Simulation summary

At the rev-vdW-DF2 level, C in place of one Si atom 5.0 Å below the Ni/Si-terminated NiSi(010) surface (axes b < a < c) shows a signed vertical distance of C above the clean slab's top atoms of -5.06 angstrom, a C offset from the lattice site of 0.17 angstrom, a C–Ni nearest-neighbour distance of 1.99 angstrom, a QTAIM charge of C of -0.69 e and a max. host atom displacement of 0.41 angstrom.